1. trigonal GaAl2Sb3 [P3m1]: PBEsol formation energy -0.11 eV per atom
2. orthorhombic PbO (lead(II) oxide) [Pmn2_1], 2D sheet, 2 layers: rev-vdW-DF2 electron affinity 2.77 eV
3. cubic Cd4Se3S [P-43m]: PBEsol+D3(BJ) volume 26.3 Å³ per atom
4. orthorhombic Bi2O2IBr [Pmn2_1]: SevenNet-0 (machine-learned potential) volume 25.9 Å³ per atom
5. Ti2C [Fd-3m], neutral Ti vacancy, 24-atom cell: PBE density of states within about 0.4 eV of the Fermi level 0.718 states/eV per atom
6. trigonal Hg2SSe [P3m1]: PBEsol+D3 (remark: without LO-TO splitting) highest zone-center phonon 265 cm⁻¹
7. CdHg3Zn2Te6 [P3m1], neutral Hg vacancy (site 1 of 3), 36-atom cell, from the pure elements: MACE-MPA-0 (machine-learned potential) formation energy 0.91 eV
8. tetragonal SnSi2 [I4_1/amd], (100) surface, 8.2 Å film, hydrogen-capped: WC ionization energy 4.39 eV